Simulation summary

r2SCAN+rVV10 run on parallel bilayer of MoSi2N4 midway between AbBcBbA BcCaCcB and AbBcBbA CaAbAaC stacking, site order bottom to top, uppercase = anion, symmetric double-gate doping, Tel = 300 K, fixed ions (remark: not checked against measurements) finished: electronic free energy relative to AbBcBbA BcCaCcB stacking with 3×10¹³ holes per cm² = 12.60 meV per unit cell, electronic free energy relative to AbBcBbA BcCaCcB stacking with 1×10¹³ holes per cm² = 12.63 meV per unit cell, electronic free energy relative to AbBcBbA BcCaCcB stacking with 0.3×10¹³ holes per cm² = 12.57 meV per unit cell, electronic free energy relative to AbBcBbA BcCaCcB stacking with no carriers = 12.51 meV per unit cell, electronic free energy relative to AbBcBbA BcCaCcB stacking with 0.3×10¹³ electrons per cm² = 12.58 meV per unit cell, electronic free energy relative to AbBcBbA BcCaCcB stacking with 1×10¹³ electrons per cm² = 12.60 meV per unit cell